Q: What does r2SCAN+rVV10 give for a free-standing (0001) film of 5 cation layers cut from layered hexagonal (P63/mmc) GaN (indexed on a 3.3 × 3.3 × 4.7 Å cell, bare) (remark: not checked against measurements)?
A: The surface formation energy (mean of both faces) is 0.64 J m-2, the energy relative to bulk wurtzite (P63mc) is 643.1 meV per cation, the energy of the crystal that it was cut from relative to the bulk wurtzite (P63mc) phase is 491.3 meV per cation and the abs. face-to-face vacuum-level offset is 0.02 eV.

Q: What does RPBE give for Cu_3 cluster adsorbed on Mo(110) (lowest form found, unreacted with the surface) (remark: the same calculation in r2SCAN+rVV10 missed its lab check)?
A: The per-atom dissociation energy of the supported cluster into isolated adatoms is 0.12 eV, the energy to remove one atom from the cluster as an isolated adatom is 0.21 eV, the formation energy per metal atom (reference: bulk metal) is -0.03 eV and the per-atom atomisation energy of the adsorbed cluster into gas-phase atoms, leaving the clean slab is 3.07 eV.

Task: estimate the LC-ωPBE-D3(BJ)/SMD//B3LYP-D4 result for F⁻-induced Si–N bond scission in Si(NHSiH3)F2-NHSiH3 (a cluster representing silicon nitride) in water (3 further explicit waters, etchant at 1 mol/L, associative path) (remark: this method missed its lab check).
Answer: relative Gibbs energy of the pre-reactive complex (25 °C, separated reactants as zero) 30.1 kJ/mol, ΔG at 25 °C from the separated reactants to the first transition state (Si–O bond formation with hydrogen transfer) 60.7 kJ/mol, Gibbs free energy of the first intermediate (adduct) relative to the separated reactants at 25 °C 24.8 kJ/mol, ΔG‡ of TS2 (2 H transfers) measured from the separated reactants at 25 °C 47.2 kJ/mol, ΔG(separated reactants → adduct Int2) at 25 °C 13.7 kJ/mol and ΔG‡ for Si-F bond formation via TS3 measured from the separated reactants at 25 °C 53.0 kJ/mol

Q: What does optB88-vdW//r2SCAN+rVV10 give for the reaction [C4H7O]* + Ru(chd)(CO)3 → [C4H7O]Ru(chd)(CO)2* + CO (Ru(chd)(CO)3 = tricarbonyl(1,3-cyclohexadiene)ruthenium) at a full inhibitor layer of butanal (bound by butanal → C4H7O* + ½ H2; 5.6 per nm²), less one molecule per cell, on TiN (100), bare (1.78 nm² cell) (remark: not checked against measurements; its electronic state is in doubt)?
A: The activation barrier from the adsorbed state is 2.56 eV.

Task: estimate the HSE06 on r2SCAN geometries result for a Zn atom (bonded to 4 O at 1.89 to 2.13 Å) in amorphous mixed oxide of indium, gallium and zinc in the atomic proportions 2:1:1 (defect-free, quenched sample 2) (remark: such values missed their lab check; a learned potential made the glass).
Answer: ⁶⁷Zn quadrupolar coupling constant C_Q 29.8 MHz

Q: What does ωB97X-D3(BJ) give for the product complex of the gas-phase reaction Hf(CH3O)3Cp + HOSiH2OSiH2OH → Hf(OSiH2OSiH2OH)(CH3O)3 + CpH (singlet; path: direct proton transfer from the second OH; second reactant: a molecular model of a pair of neighbouring silanols; surface modeled: silica)?
A: The Hf-O bond distance (bond that forms during the reaction) is 2.00 Å, the bond order (Mayer) of the Hf–O bond formed on going from reactants to products is 0.84, the H-C bond distance (bond that forms during the reaction) is 1.10 Å, the bond order (Mayer) of the H–C bond formed on going from reactants to products is 0.91, the H-O bond distance (bond that forms during the reaction) is 0.98 Å and the bond order (Mayer) of the H–O bond formed on going from reactants to products is 0.85.

Q: What does scalar-relativistic PBE0 give for an isolated Cd⁰–In⁰ atom pair (lowest electronic state found, classical scattering by the repulsive part of the potential, by centre-of-mass energy) (remark: not checked against measurements)?
A: The momentum-transfer cross section at 100 eV is 5.44 Å², the momentum-transfer cross section at 300 eV is 3.54 Å², the momentum-transfer cross section at 1000 eV is 1.97 Å² and the momentum-transfer cross section at 3000 eV is 1.08 Å².

Task: estimate the B2GP-PLYP-D3(BJ)//ωB97X-D3(BJ) result for gaseous MoCpCl(CO)2 (name: dicarbonylchloro(cyclopentadienyl)molybdenum) (remark: not checked against measurements; a ground state's spin is unsure).
Answer: vertical IE 7.50 eV, adiabatic ionization potential 7.21 eV, VEA 1.90 eV and adiabatic electron affinity EA_ad 2.23 eV

Q: What does r2SCAN-D4//PBE0-D3(BJ) give for the gas-phase reaction Ga(NEtMe)3 + H2O → Ga(NEtMe)2(OH) + HNEtMe (remark: not checked against measurements)?
A: The ΔH_298K for the reaction is -30.9 kJ/mol.

Q: What does r2SCAN+rVV10 give for tris(acetylacetonato)ruthenium adsorbed on amorphous Si3N4 with 4.3 NH2 and 4.3 NH per nm² (2.33 nm² cell) (remark: one patch of a glass that a learned potential made; the slab has a lower form)?
A: The Δμ per cell on adsorption (positive for positive end outward) is -0.03 e Å, the zero-point correction to the adsorption energy, ΔE_ZPE is 0.05 eV and the entropy of adsorption in the harmonic approximation at 250 °C and 1 bar is -239 J/(mol K).

Q: What does PBEsol ΔSCF on r2SCAN+rVV10 geometries give for a Ti atom (bonded to 3 N and 5 C) of gaseous (cyclopentadienyl)tris(dimethylamido)titanium (TiCp(NMe2)3) (isolated molecule) (remark: less sure for a transition metal in a compound)?
A: The ΔBE(Ti 2p3/2) vs. gas-phase TiCl4 (reference Ti bonded to 4 Cl) is -4.07 eV.

Task: estimate the PBEsol on r2SCAN+rVV10 geometries result for a free-standing (101) film of 8 cation layers cut from polar orthorhombic (Pca21) HfO2 (polar axis c, with 2 H2O taken up on each face and 1 × (H⁺ taken off on the positive face and H⁺ added on the negative face) per 36 Å² cell) (remark: not checked against measurements; sensitive to the arrangement of H).
Answer: ΔE_vac (P+ surface minus P− surface) 1.33 eV